DFT results

ZrNiCuAl [F-43m]
functional: PET-OMat-S (machine-learned potential)
lowest optical phonon at the zone centre (negative if imaginary): 120.9 cm⁻¹

AlInV2O8 [C2/m, #12]
functional: PBEsol+DMFT
largest lasting moment of a d shell in the paramagnet: 0.057 μB
largest instantaneous moment of a d shell: 1.474 μB

Ba2La4Sb3O2 [I4/mmm, #139], neutral O self-interstitial (O_i), supercell size: 33 atoms, reference: pure elements
functional: SevenNet-0 (machine-learned potential)
formation energy: -3.9 eV

NiCo2Se4 [C2/m], (010) surface, 3.5 Å film
functional: LDA
remark: doubtful: it includes the strain energy of another functional's geometry
surface energy: 0.6 J/m²

Ga13Pb2Al10N25 [P1, #1], intermediate defect pair
functional: PBEsol
interaction energy of the pair (negative for attraction): -0.245 eV

Ga5N3P2 [R3m, #160]
functional: PBEsol
density of states within about 0.4 eV of the Fermi level: 0.059 states/eV per atom

Na2YTlBr6 [R3], Pb substituting for Tl, 1 in 4
functional: PBEsol
calculated widest gap near the Fermi level: 2.626 eV
calculated gap between filled and empty levels: 0.805 eV

CoTeI [Pmmn, #59], free-standing 2D crystal, 3 monolayers
functional: r²SCAN+rVV10
cleavage energy: 0.3 J/m²

RbCuO2 [C2/c], (100) surface, 9.6 Å film
functional: r2SCAN
electron affinity: 4.6 eV

Rb6BiAsS8 [P-43m]
functional: TASK
electron effective mass: 1.90 electron masses

Cd3S2Se [P63mc]
functional: HSE12s
calculated band gap: 1.9 eV

Pt3ZrTeSe7 [P3m1, #156], Br dopant on a Se site (Br_Se) (site 7 of 7), sublattice concentration 1/21
functional: optB88-vdW
remark: doubtful: it includes the strain energy of another functional's geometry
substitution energy: 0.2 eV

CdZn2Se3 [P31m, #157], (10-10)-oriented surface, slab thickness = 6.1 Å
functional: HSE06
ionization energy: 6.3 eV

Na3Bi [P-3c1], (10-11) surface, 10.3 Å film
functional: HSE06
surface energy: 0.4 J/m²

Pd3Pt3Pb14 [R3m, #160]
functional: r2SCAN
density of states within about 0.4 eV of the Fermi level: 0.483 states/eV per atom

Sn3O4 [P21/c, #14], free-standing 2D crystal, 1-layer slab
functional: rev-vdW-DF2
ionization energy: 5.5 eV